Computed values

Formula & Space group & Case & Functional & Remark & Result \\
\hline
MnFe2Ni3 & Pmma & +0.75% uniaxial strain along [001] & PET-OMat-S (machine-learned potential) & - & ΔE vs. the undeformed cell 0.208 meV atom⁻¹; uniaxial stress (tension positive) 0.826 GPa \\
HfTi3N4 & R-3m & +2% uniaxial strain along [0001] & GFN1-xTB (tight binding) & - & ΔE vs. the undeformed cell 3.288 meV atom⁻¹; uniaxial stress (tension positive) 5.554 GPa \\
hexagonal-diamond germanium & - & +3.6% biaxial strain in the (10-10) plane & DFT (PBE) & - & ΔE vs. the undeformed cell 26.14 meV atom⁻¹; half-trace of the in-plane stress tensor (compression negative) 4.455 GPa \\
orthorhombic zinc sulfate & Pnma & +0.8% uniaxial strain along [010] & DFT (PBEsol) & - & ΔE vs. the undeformed cell 0.075 meV atom⁻¹; uniaxial stress (tension positive) 0.673 GPa \\
hexagonal NbTaP2 & P-6m2 & -2% uniaxial strain along [1-100] & PET-OMAD-S (machine-learned potential) & - & ΔE vs. the undeformed cell 3.552 meV atom⁻¹; uniaxial stress (tension positive) -3.741 GPa \\
rhombohedral LaLuCO & R3m & -3% uniaxial strain along [0001] & r2SCAN meta-GGA & - & ΔE vs. the undeformed cell 8.053 meV atom⁻¹; uniaxial stress (tension positive) -4.897 GPa \\
InAlN2 & P3m1 & +1% uniaxial strain along [0001] & MACE-MPA-0 (machine-learned potential) & - & ΔE vs. the undeformed cell 1.232 meV atom⁻¹; uniaxial stress (tension positive) 2.993 GPa \\
hexagonal FePtAs & P-62m & -1.2% biaxial strain in the (0001) plane & PET-OMat-S (machine-learned potential) & - & ΔE vs. the undeformed cell 2.685 meV atom⁻¹; half-trace of the in-plane stress tensor (compression negative) -2.449 GPa \\
monoclinic LaYTa2O8 & C2 & +1.5% biaxial strain in the (001) plane & DFT (PBE) & - & ΔE vs. the undeformed cell 2.850 meV atom⁻¹; half-trace of the in-plane stress tensor (compression negative) 2.115 GPa \\
Hf3Zr3CN5 & Cm & +3% uniaxial strain along [100] & PET-MAD-S 1.6 (machine-learned potential) & - & ΔE vs. the undeformed cell 12.89 meV atom⁻¹; uniaxial stress (tension positive) 11.42 GPa \\
wolframite-type ScTaO4 & P2/c & -3% biaxial strain in the (001) plane & BLYP & - & ΔE vs. the undeformed cell 20.89 meV atom⁻¹; half-trace of the in-plane stress tensor (compression negative) -9.456 GPa \\
rhombohedral PbBrI & R3m & +2.4% biaxial strain in the (0001) plane & optB88-vdW & - & ΔE vs. the undeformed cell 3.477 meV atom⁻¹; half-trace of the in-plane stress tensor (compression negative) 0.559 GPa \\
hexagonal lanthanum chloride & - & -2.4% biaxial strain in the (0001) plane & DFT (PBEsol) & - & ΔE vs. the undeformed cell 4.822 meV atom⁻¹; half-trace of the in-plane stress tensor (compression negative) -1.163 GPa \\
orthorhombic Mg7ZnO8 & Cmmm & -2.25% uniaxial strain along [100] & DFT-LDA & - & ΔE vs. the undeformed cell 5.023 meV atom⁻¹; uniaxial stress (tension positive) -7.755 GPa \\
Sn5SiGe6 & P31m & +2% biaxial strain in the (0001) plane, other dimensions held & GFN1-xTB (tight binding) & - & ΔE vs. the undeformed cell 10.04 meV atom⁻¹; half-trace of the in-plane stress tensor (compression negative) 2.826 GPa \\
orthorhombic SnGeO4 & Cmmm & +3% uniaxial strain along [001] & PET-MAD-S 1.6 (machine-learned potential) & - & ΔE vs. the undeformed cell 9.778 meV atom⁻¹; uniaxial stress (tension positive) 9.534 GPa \\
tetragonal Sr2ZrVO6 & P4/mmm & +4.5% biaxial strain in the (001) plane & LAK & doubtful: it includes the strain energy of another functional's geometry & ΔE vs. the undeformed cell 53.97 meV atom⁻¹ \\
tetragonal Hf4SnGeSi2O16 & P-4m2 & +1.5% biaxial strain in the (001) plane & DFT (PBE) & - & ΔE vs. the undeformed cell 5.034 meV atom⁻¹; half-trace of the in-plane stress tensor (compression negative) 4.700 GPa \\
hexagonal WMoS4 & P-6m2 & +2.25% biaxial strain in the (0001) plane, other dimensions held & r2SCAN+rVV10 & - & ΔE vs. the undeformed cell 16.45 meV atom⁻¹; half-trace of the in-plane stress tensor (compression negative) 6.298 GPa \\
rhombohedral InGa2N3 & R3 & -2.4% biaxial strain in the (0001) plane & SevenNet-0 (machine-learned potential) & - & ΔE vs. the undeformed cell 15.28 meV atom⁻¹; half-trace of the in-plane stress tensor (compression negative) -8.106 GPa \\
rhombohedral Th2Co17 & - & +1.5% uniaxial strain along [11-20] & CHGNet 0.3.0 (machine-learned potential) & - & ΔE vs. the undeformed cell 1.110 meV atom⁻¹; uniaxial stress (tension positive) 1.732 GPa \\
trigonal Co2PdNi3 & P3m1 & -1.5% biaxial strain in the (0001) plane & EAM (force field) & - & ΔE vs. the undeformed cell 5.872 meV atom⁻¹; half-trace of the in-plane stress tensor (compression negative) -5.564 GPa \\
orthorhombic ZnHgSeTe & Pmm2 & -0.5% biaxial strain in the (100) plane & SevenNet-0 (machine-learned potential) & - & ΔE vs. the undeformed cell 0.301 meV atom⁻¹; half-trace of the in-plane stress tensor (compression negative) -0.317 GPa \\
CuPt-ordered GaAlAs2 & - & +2% biaxial strain in the (0001) plane, other dimensions held & PW91 & - & ΔE vs. the undeformed cell 9.288 meV atom⁻¹; half-trace of the in-plane stress tensor (compression negative) 3.007 GPa \\